Calculated properties

The point defect V_S^× (site 1 of 3) in Cs2Y2S3Te (P3m1, no. 156) (32-atom cell) was studied in DFT-PBEsol (remark: doubtful), where its cell spin magnetic moment equals 0.444 μB and its largest atomic spin magnetic moment equals 0.022 μB.
Within vdW-DF-cx, the point defect Re_Fe in L12 Ni3Fe (1 in 8) is found to have a D(E) averaged from about 0.4 eV below to about 0.4 eV above EF of 0.953 states/eV per atom, an electron spin polarization in an energy window around EF of -48.73 %, a cell spin magnetic moment of 34.26 μB and a largest atomic spin magnetic moment of 2.916 μB.
La4SiGeBr4 (P2/m, no. 10) was studied in rev-vdW-DF2, where its average nearest-neighbor distance around Si (CN = 6) equals 3.049 Å and its average nearest-neighbor distance around Ge (CN = 6) equals 3.054 Å.
ZrSeTe (Cm, no. 8) was studied in r2SCAN+D3(BJ), where its D(E) averaged from about 0.4 eV below to about 0.4 eV above EF equals 0.177 states/eV per atom.
Within DFT-PBEsol, Cu substituting for Pt in BaPt2 (Fd-3m) (1 in 16) is found to have a ΔE_sub of 1.05 eV.
LaScNi4 (F-43m, no. 216) was studied in mBEEF, where its D(E) averaged from about 0.4 eV below to about 0.4 eV above EF equals 0.647 states/eV per atom.
The point defect Nb_i^× in Cs5Nb2S4Br9 (Immm, no. 71) (40-atom cell) was studied in DFT-PBEsol, where its cell spin magnetic moment equals 1 μB and its largest atomic spin magnetic moment equals 0.242 μB.
Within DFT-HSE06, the point defect P_As in Ag2CuAsSe4 (I-4, no. 82) (1 in 5) (remark: doubtful) is found to have a theoretical max. energy gap near EF of 0.743 eV.
Within WC, the (001) surface of Pt4Cu5 (I4/mmm) (7.6 Å film) (remark: doubtful: it includes the strain energy of another functional's geometry) is found to have a specific surface energy of 2.33 J m⁻².
Within DFT-r2SCAN, BaSr2Pd2 (Cmc2_1, no. 36) is found to have an a-axis lattice constant of 4.543 Å, a lattice constant b of 23.69 Å, a length of lattice vector c of 6.408 Å, a density of 5.061 g/cm^3, an average nearest-neighbour interatomic distance of 3.042 Å and a shortest interatomic distance d_min of 2.883 Å.
The (010) surface of Fr2Na3Br5 (C2/m) (9.3 Å film) was studied in HSE12, where its CBM depth below vacuum equals 1.76 eV.
Li substituting for Ti in Ti3Al (P63/mmc) (1 in 18) was studied in DFT-r2SCAN, where its a-axis lattice constant equals 5.748 Å, its length of lattice vector c equals 4.627 Å, its average distance from the impurity site to the 12 nearest atoms equals 2.869 Å and its relative change in volume per atom equals -0.168 %.
Within DFT-PBEsol, the point defect Rh_Ge^× in Ba2Rh5Ge4 (Fmmm, no. 69) (33-atom cell) is found to have a D(E) averaged from about 0.4 eV below to about 0.4 eV above EF of 0.449 states/eV per atom.
Within DFT-PBEsol, Ba3SmInS6 (R-3c, no. 167) is found to have a theoretical max. energy gap near EF of 1.819 eV and a theoretical energy gap between occupied and unoccupied states of 0.000 eV.
TaNb5Ga2N2 (Amm2, no. 38) was studied in r2SCAN+SOC (remark: doubtful: it includes the strain energy of another functional's geometry), where its ΔE_mix vs. Cmcm Ta3GaN and Cmcm Nb3GaN equals -2.550 meV per atom.
Within DFT-HSE06, LaYO3 (lanthanum yttriate) (R-3, no. 148) is found to have a modulus of rigidity (Hill average) of 51.77 GPa, an E_Hill of 136.8 GPa, an elastic stiffness constant C11 of 235.1 GPa, an elastic stiffness constant C12 of 123.7 GPa, an elastic stiffness constant C13 of 83.82 GPa and an elastic stiffness constant C33 of 147.4 GPa.
MgY5Sc4 (P4/mmm) was studied in MACE-MPA-0 (machine-learned potential) (remark: without LO-TO splitting), where its ω_max(Γ) equals 185 cm-1.
Within DFT-HSE06, the V3Ir (110) surface (Fm-3m, no. 225) (8.4 Å film) is found to have a theoretical band gap of 0.00 eV. Measurements on bulk V3Ir (A15, Pm-3n) find a band gap of 0 eV (a metal, no gap).
Ta2CoSi2 (Immm, no. 71) was studied in DFT-r2SCAN, where its ΘD (elastic) equals 492.8 K.
Within DFT-HSE06, the Pd2AsTe (010) surface (P2_1/c, no. 14) (16.1 Å film) is found to have a theoretical band gap of 0.00 eV.
Within DFT (LDA), a neutral Pt vacancy in Rh2PtIn (P4/mmm) (32-atom cell) is found to have a D(E) averaged from about 0.4 eV below to about 0.4 eV above EF of 0.999 states/eV per atom.
Within MACE-MPA-0 (machine-learned potential), La2ZrRuAs2O2 (P-4m2) is found to have an average volume per atom of 19.1 Å3/atom.
Within PET-OMAD-S (machine-learned potential), the point defect Ru_Bi^× (site 1 of 2) in NaRuBi2O6 (R3, no. 146) (30-atom cell, from the pure elements) is found to have a ΔEf of 1.73 eV.
Within SevenNet-l3i5 (machine-learned potential), the point defect W_Ti in TiNbAlC (P-3m1, no. 164) (1 in 8) is found to have a ΔE_sub of 0.73 eV.
A neutral In vacancy (next to 6 In and 6 Mg) in Mg2In3 (R-3m) (35-atom cell, In-rich) was studied in PET-MAD-S 1.6 (machine-learned potential) (remark: doubtful: it relaxed to a cell whose proportions differ from the given one's by over 8%), where its ΔEf equals 0.82 eV.
The point defect H_i^× in BaAu4In6 (P-6m2, no. 187) (33-atom cell, from the pure elements) was studied in optB88-vdW (remark: doubtful: it includes the strain energy of another functional's geometry), where its ΔEf equals 0.69 eV.
VSnSSe3 (Pm, no. 6) was studied in HSE06+D3(BJ), where its largest atomic spin magnetic moment equals 1.360 μB.
Within DFT-PBEsol, the point defect Hf_Zr in ZrCuGa (F-43m, no. 216) (1 in 8) is found to have a D(E) averaged from about 0.4 eV below to about 0.4 eV above EF of 0.223 states/eV per atom.
Within DFT-r2SCAN, La4Zn3Ga (R-3m, no. 166) is found to have an average volume per atom of 26.5 Å3/atom.
Within HISS, a (100) thin film of MgBiS2Br (about 13 Å thick (on the ordered crystal's own axes), with In for the outermost Bi) is found to have a theoretical band gap of 2.75 eV.
Mg4Pd5Cu (P4/mmm, no. 123) was studied in optB88-vdW (remark: doubtful: it includes the strain energy of another functional's geometry), where its ΔEf equals -0.61 eV/atom.
Within PET-OMat-S (machine-learned potential), Rh substituting for W in WP2 (C2/m) (1 in 12) is found to have a ΔE_sub of 0.62 eV.